HSE06+SOC run on BiGaO2S (P4mm), electrons in the conduction band finished: thermopower at 600 K for a doping level of 1e+18 cm⁻³ = -448 μV K⁻¹, thermopower at 600 K for a doping level of 1e+19 cm⁻³ = -254 μV K⁻¹, thermopower at 600 K for a doping level of 1e+20 cm⁻³ = -100 μV K⁻¹
r²SCAN+SOC run on calcium oxalate (Pmna), holes in the valence band (remark: The holes are so heavy that they may hop rather than move in bands, which the calculation assumes) finished: thermopower at 600 K for a doping level of 1e+18 cm⁻³ = 772 μV K⁻¹, thermopower at 600 K for a doping level of 1e+19 cm⁻³ = 573 μV K⁻¹, thermopower at 600 K for a doping level of 1e+20 cm⁻³ = 374 μV K⁻¹, thermopower at 600 K for a doping level of 1e+21 cm⁻³ = 169 μV K⁻¹
r²SCAN+SOC run on monoclinic RDP (P21/m), holes in the valence band (remark: The holes are so heavy that they may hop rather than move in bands, which the calculation assumes) finished: thermopower at 600 K for a doping level of 1e+18 cm⁻³ = 774 μV K⁻¹, thermopower at 600 K for a doping level of 1e+19 cm⁻³ = 576 μV K⁻¹, thermopower at 600 K for a doping level of 1e+20 cm⁻³ = 378 μV K⁻¹, thermopower at 600 K for a doping level of 1e+21 cm⁻³ = 182 μV K⁻¹
r²SCAN+SOC run on rock-salt TiC (Fm-3m), electrons (remark: The undoped crystal's own electrons and holes change the coefficient by 10 μV/K or more up to 10²¹ per cm³ at 300 K, up to 10²¹ at 600 K and up to 10²¹ at 900 K, and the second set's often at heavier doping and lower temperature too. Those values hang on the overlap, and on giving electrons and holes the same relaxation time. r2SCAN can close a real gap. HSE06 gives these bands no gap) finished: thermopower at 600 K for a doping level of 1e+18 cm⁻³ = -10 μV K⁻¹, thermopower at 600 K for a doping level of 1e+19 cm⁻³ = -10 μV K⁻¹, thermopower at 600 K for a doping level of 1e+20 cm⁻³ = -10 μV K⁻¹, thermopower at 600 K for a doping level of 1e+21 cm⁻³ = -11 μV K⁻¹
r²SCAN+SOC run on La6MoO12 (R-3), holes (remark: The holes are so heavy that they may hop rather than move in bands, which the calculation assumes) finished: thermopower at 600 K for a doping level of 1e+18 cm⁻³ = 831 μV K⁻¹, thermopower at 600 K for a doping level of 1e+19 cm⁻³ = 632 μV K⁻¹, thermopower at 600 K for a doping level of 1e+20 cm⁻³ = 434 μV K⁻¹, thermopower at 600 K for a doping level of 1e+21 cm⁻³ = 233 μV K⁻¹
r²SCAN+SOC run on Bi2Si3O9 (P63/m), holes in the valence band finished: thermopower at 600 K for a doping level of 1e+18 cm⁻³ = 681 μV K⁻¹, thermopower at 600 K for a doping level of 1e+19 cm⁻³ = 483 μV K⁻¹, thermopower at 600 K for a doping level of 1e+20 cm⁻³ = 289 μV K⁻¹, thermopower at 600 K for a doping level of 1e+21 cm⁻³ = 115 μV K⁻¹
r²SCAN+SOC run on GeOSe (P21/c), holes finished: thermopower at 600 K for a doping level of 1e+18 cm⁻³ = 733 μV K⁻¹, thermopower at 600 K for a doping level of 1e+19 cm⁻³ = 534 μV K⁻¹, thermopower at 600 K for a doping level of 1e+20 cm⁻³ = 337 μV K⁻¹, thermopower at 600 K for a doping level of 1e+21 cm⁻³ = 148 μV K⁻¹
HSE06+SOC run on orthorhombic silver tantalate, electrons in the conduction band finished: thermopower at 600 K for a doping level of 1e+18 cm⁻³ = -655 μV K⁻¹, thermopower at 600 K for a doping level of 1e+19 cm⁻³ = -458 μV K⁻¹, thermopower at 600 K for a doping level of 1e+20 cm⁻³ = -271 μV K⁻¹, thermopower at 600 K for a doping level of 1e+21 cm⁻³ = -111 μV K⁻¹